At the HSE level, Al on Sn's site next to Al on Sn's site in rutile SnO2 in P42/mnm (charge 0, spin 1, about C1 symmetry, nucleus: Sn with 6 O at 2.06 to 2.10 Å, 3.54 Å from the atom with the most spin) (remark: the isotropic part lacks core polarization) shows a principal ¹¹⁹Sn hyperfine value (smallest in size) of 14.0 MHz, a principal ¹¹⁹Sn hyperfine value (middle in size) of 15.0 MHz and a principal ¹¹⁹Sn hyperfine value (largest in size) of 15.6 MHz.